Calculated properties

At the PBEsol + Landauer transport level, Mn substituting for Ni at the Σ7 (321)[-111] symmetric tilt grain boundary in CsCl-type NiAl (3.26 solute atoms per nm²) (remark: the same calculation in r2SCAN missed its lab check on pure metals' clean boundaries; the functionals differ widely on the added resistance; what a magnetic solute adds depends strongly on the functional; may not be converged) shows a specific resistance of the spin-up channel of 1.32 fΩ m² and a specific resistance of the spin-down channel of 2.02 fΩ m².